formula & space group & functional & remark & result & observed \\
\hline
Li2CeN2 & P-3m1 & the RPA on formation and cohesion (on PBEsol's orbitals) & - & random-phase-approximation (RPA) formation energy -1.05 eV/atom & - \\
vacancy-ordered double perovskite Rb2TeCl6 & Fm-3m & the RPA on formation and cohesion (on PBEsol's orbitals) & - & random-phase-approximation (RPA) formation energy -1.41 eV/atom; RPA cohesive energy 2.52 eV/atom & formation enthalpy -1237 kJ/mol, or -1.425 eV/atom (single crystal, 298 K) \\
Li2PbF6 & P-31m & the RPA on formation and cohesion (on PBE's orbitals) & - & random-phase-approximation (RPA) formation energy -2.49 eV/atom; RPA cohesive energy 3.56 eV/atom & - \\
full-Heusler Ba2AuSb & - & the RPA on formation and cohesion (on PBEsol's orbitals) & - & random-phase-approximation (RPA) formation energy -1.06 eV/atom; RPA cohesive energy 3.42 eV/atom & - \\
NaLi2BN2 & Pnnm & the RPA on formation and cohesion (on PBEsol's orbitals) & - & random-phase-approximation (RPA) formation energy -0.83 eV/atom; RPA cohesive energy 4.01 eV/atom & - \\
Ba3Y4O9 & R32 & the RPA on formation and cohesion (on PBEsol's orbitals) & - & random-phase-approximation (RPA) formation energy -3.45 eV/atom; RPA cohesive energy 6.14 eV/atom & - \\
half-Heusler ScAuSn & - & the RPA on formation and cohesion (on PBEsol's orbitals) & from white Sn & random-phase-approximation (RPA) formation energy -0.83 eV/atom & - \\
BaPd & Cmcm & the RPA on formation and cohesion (on PBEsol's orbitals) & - & random-phase-approximation (RPA) formation energy -0.56 eV/atom; RPA cohesive energy 3.21 eV/atom & - \\
YHSe & P-6m2 & the RPA on formation and cohesion (on PBE's orbitals) & - & random-phase-approximation (RPA) formation energy -1.64 eV/atom; RPA cohesive energy 4.54 eV/atom & - \\
ε-In2S3 & - & the RPA on formation and cohesion (on PBEsol's orbitals) & from fcc In & random-phase-approximation (RPA) formation energy -0.68 eV/atom & In2S3 (I41/amd): formation enthalpy -355.6 kJ/mol (298 K) \\
Na2PtH4 & I4/mmm & the RPA on formation and cohesion (on PBE's orbitals) & - & random-phase-approximation (RPA) formation energy -0.38 eV/atom & - \\
Rh2TiAl & I4/mmm & the RPA on formation and cohesion (on PBEsol's orbitals) & from hcp Ti & random-phase-approximation (RPA) formation energy -1.01 eV/atom & - \\